Cd4HfSnO8 [P2/m], at 5 GPa by DFT (PBE) -> average volume per atom 12.9 A^3/atom